formula & symmetry & system & functional & remark & result \\
\hline
cubic HfIn$_{3}$N$_{4}$ & Pm$\bar{3}$m & +1.6% (110) biaxial strain & LDA & - & density of states within about 0.2 eV of the Fermi level 0.266 states/eV per atom \\
orthorhombic Ba$_{2}$PtO$_{4}$ & Pbam & - & optB86b-vdW & - & computed smallest direct gap 0.599 eV \\
rhombohedral LuAuO$_{2}$ & R$\bar{3}$m & - & HSE & doubtful: two programs disagree under PBEsol & computed band gap 3.62 eV \\
K2NaLiZn2S4 & C222 & - & r²SCAN & doubtful & hole mass (harmonic mean over directions) 1.206 m_e \\